DFT results

LDA run on tetragonal magnesium orthostannate (Mg2SnO4) (space group I-42d) (remark: doubtful: it includes the strain energy of another functional's geometry) finished: E_form = -2.42 eV per atom